With DFT-r2SCAN, we obtain for rhombohedral FeF3 a shear modulus of elasticity of 37 GPa and a Young's modulus of 73 GPa.

Calculations on BiTe (P-3m1) with r2SCAN+rVV10 yield a shear modulus of elasticity of 19 GPa and a Young's modulus of 48 GPa.

With DFT-r2SCAN, we obtain for NdAlGe (I4_1md) a shear modulus of elasticity of 57 GPa and a Young's modulus of 139 GPa.

With DFT-r2SCAN, we obtain for ScTeBr (Pmmn) a shear modulus of elasticity of 11 GPa and a Young's modulus of 28 GPa.

With DFT-r2SCAN, we obtain for SrPtCd4 (P-6m2) a shear modulus of elasticity of 24 GPa and a Young's modulus of 63 GPa.

Calculations on Tm6Cu16Al7 (Fm-3m) with DFT-r2SCAN yield a shear modulus of elasticity of 64 GPa and a Young's modulus of 159 GPa.

Calculations on hexagonal MoP with DFT-r2SCAN yield a shear modulus of elasticity of 146 GPa and a Young's modulus of 362 GPa.

Calculations on ZrNbTe4 (C2/m) with DFT-r2SCAN yield a shear modulus of elasticity of 17 GPa and a Young's modulus of 40 GPa.

Calculations on SrAl2O(BO3)2 (R-3c) with DFT-r2SCAN yield a shear modulus of elasticity of 34 GPa and a Young's modulus of 92 GPa.

Calculations on Mg5Ga6 (Cmmm) with DFT-r2SCAN yield a shear modulus of elasticity of 25 GPa and a Young's modulus of 65 GPa.

Calculations on Hf2C (R-3m) with DFT-r2SCAN yield a shear modulus of elasticity of 55.1 GPa and a Young's modulus of 146 GPa.

Calculations on Cu3Au-type Mn3Ge with DFT-r2SCAN yield a shear modulus of elasticity of 68 GPa and a Young's modulus of 160 GPa.

With DFT-r2SCAN, we obtain for Sc5BiSb4 (C2/m) a shear modulus of elasticity of 40 GPa and a Young's modulus of 100 GPa.

With r2SCAN+rVV10, we obtain for ordered In0.875Al0.125Sb (F-43m) a shear modulus of elasticity of 23 GPa and a Young's modulus of 60 GPa.

With DFT-r2SCAN, we obtain for Cr4Ga2CN (P-3m1) a shear modulus of elasticity of 105 GPa and a Young's modulus of 254 GPa.

With DFT-r2SCAN, we obtain for Pb2(BO3)Br (P321) a shear modulus of elasticity of 15 GPa and a Young's modulus of 39 GPa.

Calculations on Mg14SnBi (P-6m2) with DFT-r2SCAN yield a shear modulus of elasticity of 19 GPa and a Young's modulus of 49 GPa.

With DFT-r2SCAN, we obtain for ordered Sn0.25Ge0.75O2 (P3_221) a shear modulus of elasticity of 18 GPa and a Young's modulus of 46 GPa.

Calculations on ordered Mg0.8Hg0.2Se (R3m) with DFT-r2SCAN yield a shear modulus of elasticity of 17 GPa and a Young's modulus of 45 GPa.

Calculations on BaU2O7 (I4_1/amd) with DFT-r2SCAN yield a shear modulus of elasticity of 41 GPa and a Young's modulus of 106 GPa.

With DFT-r2SCAN, we obtain for La2Y2O (P4/mmm) a shear modulus of elasticity of 37 GPa and a Young's modulus of 91 GPa.

With DFT-r2SCAN, we obtain for ThTc2Si2 (I4/mmm) a shear modulus of elasticity of 34 GPa and a Young's modulus of 94 GPa.

With DFT-r2SCAN, we obtain for Fe5Al4 (I4/mmm) a shear modulus of elasticity of 61 GPa and a Young's modulus of 159 GPa.

With r2SCAN+rVV10, we obtain for Sc3Rh7P4 (C2/m) a shear modulus of elasticity of 86 GPa and a Young's modulus of 226 GPa.

With r2SCAN+rVV10, we obtain for Mg2GaSn (Amm2) a shear modulus of elasticity of 24 GPa and a Young's modulus of 62 GPa.

With DFT-r2SCAN, we obtain for ScHf2Sn (Cmcm) a shear modulus of elasticity of 52 GPa and a Young's modulus of 130 GPa.

With DFT-r2SCAN, we obtain for MnCo2Al4 (R-3m) a shear modulus of elasticity of 91 GPa and a Young's modulus of 226 GPa.

Calculations on YBiTe (P4/nmm) with r2SCAN+rVV10 yield a shear modulus of elasticity of 35 GPa and a Young's modulus of 88 GPa.

With r2SCAN+U, we obtain for NiV2Te2O10 (P-1) a shear modulus of elasticity of 56 GPa and a Young's modulus of 133 GPa.

Calculations on Ir3S8 (R-3) with DFT-PBEsol yield a shear modulus of elasticity of 85 GPa and a Young's modulus of 206 GPa.

With r2SCAN+rVV10, we obtain for Ga5As3Te3 (Pmm2) a shear modulus of elasticity of 33 GPa and a Young's modulus of 81 GPa.

With DFT-PBEsol, we obtain for Y6In2O (Fm-3m) a shear modulus of elasticity of 39 GPa and a Young's modulus of 99 GPa.